Calculated properties

With RPBE, we obtain for Pd3In/Rh(111) at +1.5% strain, 170 °C a min. ΔEex with the 2nd layer of 0.62 eV.

Calculations on Ir3Au/Ru(0001) (ε = −1%, T = 100 °C, p = 10000 Pa) with RPBE yield a min. ΔEex with the 2nd layer of 0.19 eV and a forward activation energy of the OH + H step of 0.49 eV.

Calculations on Pt3Au/Pt(111) with VASP (RPBE) yield a min. ΔEex with the 2nd layer of 0.37 eV, an OH scaling-relation residual of 0.33 eV, an oxygen reduction overpotential of 0.628 V and a hydrogen evolution overpotential of 0.18 V.

With RPBE, we obtain for Ag3Pd/Pd(111) under +2% strain at 150 °C a min. ΔEex with the 2nd layer of 0.15 eV and an adsorption energy (ΔE_ads) for CO of -1.20 eV.

Calculations on the (111) surface of silver at 100 Pa and 150 °C with our DFT code (PBE) yield a min. ΔEex with the 2nd layer of 0.00 eV, an E_act for O + H of 0.83 eV and a forward activation energy of the OH + H step of 0.84 eV.

With VASP (RPBE), we obtain for the Cu3Pd layer on the (111) face of copper held at 50 °C a min. ΔEex with the 2nd layer of 0.07 eV, a M–CO stretching frequency of atop CO of 384 cm^-1, a desorption temperature (Td) of 208 K and a CO* coverage of 0.050 ML.

Calculations on Os(0001) with a top layer of Ru3Os (temp. 50 °C, pressure 1000 Pa) with RPBE yield a min. ΔEex with the 2nd layer of 0.13 eV, an E_act for O + H of 1.69 eV and a forward activation energy of the OH + H step of 1.03 eV.

Calculations on the (111) surface of copper at 100 Pa and 400 °C with VASP (RPBE) yield a min. ΔEex with the 2nd layer of 0.00 eV, an E_act for O + H of 1.05 eV and a log10(cleaning time/s) of -1.79.

With our DFT code (PBE), we obtain for Os/Re/Rh(111), 190 °C, 10000 Pa a min. ΔEex with the 2nd layer of 0.40 eV, an E_act for O + H of 1.69 eV, a forward activation energy of the OH + H step of 0.73 eV and a log10(cleaning time/s) of 4.40.

Calculations on Ag3Pd/Ag(111), 400 °C, 100 Pa with VASP (RPBE) yield a min. ΔEex with the 2nd layer of -0.25 eV, an E_act for O + H of 0.84 eV and a log10(cleaning time/s) of 0.88.

With RPBE, we obtain for copper on the (0001) face of ruthenium (temperature 160 °C, pressure 100 Pa) a min. ΔEex with the 2nd layer of 1.46 eV and an E_act for O + H of 1.18 eV.

Calculations on the Pd overlayer on Ir/Ru(0001) (−1.5% applied strain, 25 °C, 10 Pa) with our DFT code (PBE) yield a min. ΔEex with the 2nd layer of 1.00 eV, a forward activation energy of the OH + H step of 0.65 eV and a log10(cleaning time/s) of -0.75.

Calculations on Os(0001) (ε = +2%, T = 25 °C, p = 100 Pa) with RPBE yield a min. ΔEex with the 2nd layer of 0.00 eV and a forward activation energy of the OH + H step of 0.86 eV.

Calculations on Pt3In/Re(0001) at +0.5% strain, 250 °C with RPBE yield a min. ΔEex with the 2nd layer of 0.81 eV and an adsorption energy (ΔE_ads) for CO of -0.751 eV.

With VASP (RPBE), we obtain for Pt3Sn/Ru(0001) under −1.5% strain at 250 °C a min. ΔEex with the 2nd layer of 1.09 eV, an adsorption energy (ΔE_ads) for CO of -0.388 eV, a M–CO stretching frequency of atop CO of 476 cm^-1 and a stretching frequency ν(C–O) for top-site CO of 2064 cm^-1.

With RPBE, we obtain for Pt/Rh(111) (ε = −2%, T = 25 °C, p = 1 Pa) a min. ΔEex with the 2nd layer of 0.46 eV, an E_act for O + H of 0.78 eV and a forward activation energy of the OH + H step of 0.21 eV.

With RPBE, we obtain for Pt3Sn/Re(0001) under −1% strain at 200 °C a min. ΔEex with the 2nd layer of 0.82 eV.

With VASP (RPBE), we obtain for Rh3Pt/Ru(0001) (ε = −2%, T = 250 °C, p = 1000 Pa) a min. ΔEex with the 2nd layer of 0.28 eV, an E_act for O + H of 1.18 eV, a forward activation energy of the OH + H step of 0.78 eV and a log10(cleaning time/s) of -0.11.

Calculations on a stack of Pt3Sn on palladium on rhenium (0001) at T = 150 °C with VASP (RPBE) yield a min. ΔEex with the 2nd layer of -0.25 eV, an adsorption energy (ΔE_ads) for CO of -1.20 eV, a M–CO stretching frequency of atop CO of 467 cm^-1 and a stretching frequency ν(C–O) for top-site CO of 2070 cm^-1.

Calculations on Pd/Pt(111) under +0.5% strain at 240 °C with our DFT code (PBE) yield a min. ΔEex with the 2nd layer of -0.05 eV, an adsorption energy (ΔE_ads) for CO of -1.81 eV, a M–CO stretching frequency of atop CO of 465 cm^-1 and a stretching frequency ν(C–O) for top-site CO of 2058 cm^-1.

Calculations on Pd3Cu/Re(0001) under −2% strain at 180 °C with our DFT code (PBE) yield a min. ΔEex with the 2nd layer of 0.86 eV, an adsorption energy (ΔE_ads) for CO of -1.27 eV, a M–CO stretching frequency of atop CO of 407 cm^-1 and a stretching frequency ν(C–O) for top-site CO of 2047 cm^-1.

Calculations on Pd3Au/Re(0001) under −0.5% strain at 180 °C with our DFT code (PBE) yield a min. ΔEex with the 2nd layer of 1.37 eV, an adsorption energy (ΔE_ads) for CO of -1.16 eV, a M–CO stretching frequency of atop CO of 400 cm^-1 and a stretching frequency ν(C–O) for top-site CO of 2050 cm^-1.

Calculations on Rh(111) (ε = −2%, T = 320 °C, p = 10000 Pa) with RPBE yield a min. ΔEex with the 2nd layer of 0.00 eV, an E_act for O + H of 1.17 eV and a forward activation energy of the OH + H step of 0.78 eV.

With RPBE, we obtain for Cu3Rh/Co/Rh(111) (ε = −2%) a min. ΔEex with the 2nd layer of 0.17 eV and an OH scaling-relation residual of -0.18 eV.